K2MoTeF5 (P-1) | r²SCAN+U | formation enthalpy -2.56 eV atom⁻¹